Task: estimate the HSE06 result for the (11-20) ordered YTe0.5S0.5 surface (R3m) (7.9-Å-thick slab).
Answer: work function 3.2 eV

Task: estimate the r2SCAN result for the (111) surface of Ni8N (Fm-3m) (4.1 Å film).
Answer: work function 5.1 eV

Task: estimate the SOGGA result for the (10-10) Cu3Ni3Ti2 surface (R32) (9.8-Å-thick slab).
Answer: work function 4.3 eV

Q: What does LDA give for the (010) IrRuO4 surface (Cmmm) (6.3-Å-thick slab)?
A: The work function is 6.2 eV.

Q: What does LDA give for a slab cut parallel to the (001) plane of TaZrSi (slab thickness of about 7 Å, indexed in the ordered cell, Zr atoms nearest the surface replaced with Nb)?
A: The work function is 4.2 eV.

In the lab, Cr (Im-3m) shows a work function of 4.6 eV (average value).
Q: What does vdW-DF3-opt2 give for the (001) surface of Cr (Pm-3n) (10.7 Å film)?
A: The work function is 5.1 eV.

Q: What does r²SCAN+rVV10 give for the (10-10) Y3AsS2 surface (P-3m1) (13.6-Å-thick slab)?
A: The work function is 3.4 eV.

Task: estimate the PBEsol result for a (100) film of Ce2Pd2Cd (about 12 Å thick).
Answer: work function 2.9 eV

Q: What does HSE06 give for the (110) MnMoV2 surface (Fm-3m) (8.3-Å-thick slab)?
A: The work function is 4.7 eV.

Task: estimate the optPBE-vdW result for the (100) VNb2HfC4 surface (I4/mmm) (8.9-Å-thick slab).
Answer: work function 3.8 eV

Task: estimate the MGGAC result for the (101) surface of Pt5Al (P4/mmm) (10.8 Å film).
Answer: work function 5.2 eV

Q: What does optB88-vdW give for the (10-10) Ta10Ge7 surface (P-31m) (13.4-Å-thick slab)?
A: The work function is 4.9 eV.

Q: What does r2SCAN give for the (11-20) BiCo2O6 surface (P-31m) (4.9-Å-thick slab)?
A: The work function is 6.4 eV.

Task: estimate the SG4 result for the (100) Co2YGe2 surface (P4/nmm) (6.0-Å-thick slab).
Answer: work function 4.0 eV

Q: What does HSE06 give for the (100) Sc3Si surface (Pnma) (10.7-Å-thick slab)?
A: The work function is 3.6 eV.

Task: estimate the HISS result for a (001) film of Sc2ZrN3 (about 10 Å thick ({110} on the underlying cubic axes), with In for the outermost Sc).
Answer: work function 4.7 eV

Q: What does LDA give for the (100) surface of YRuSn3 (I4mm) (4.7 Å film) (remark: doubtful: the cells may differ in a second way, such as a distortion that only some of them made, so their differences needn't come from the stated change)?
A: The work function is 4.3 eV.

Task: estimate the r2SCAN result for the (110) Fe2NbTi3 surface (P4/mmm) (6.2-Å-thick slab).
Answer: work function 4.2 eV

Q: What does LDA give for the (110) InNb3 surface (P4/mmm) (4.8-Å-thick slab)?
A: The work function is 4.5 eV.

Task: estimate the HSE06 result for the (010) Mo3ZrC2N2 surface (C2/m) (5.9-Å-thick slab).
Answer: work function 3.5 eV

Q: What does r²SCAN+rVV10+SOC give for the (110) surface of Ba8Pt3Pd2 (C2/m) (22.9 Å film) (remark: doubtful: the differences between the cells may be largely numerical noise or rounding)?
A: The work function is 2.3 eV.

Task: estimate the PBEsol result for the (11-20) NbCrCN surface (R3m) (6.1-Å-thick slab).
Answer: work function 4.1 eV

Q: What does BEEF-vdW give for the (110) CoFeVTi surface (F-43m) (4.1-Å-thick slab)?
A: The work function is 4.5 eV.

Q: What does r²SCAN+rVV10 give for the (11-20) NiPd2Ge4 surface (R-3m) (9.6-Å-thick slab)?
A: The work function is 4.8 eV.